Hf0.733Np0.267N [Fm-3m, no. 225], random alloy / r2SCAN / ΔE_f -1.8 eV/atom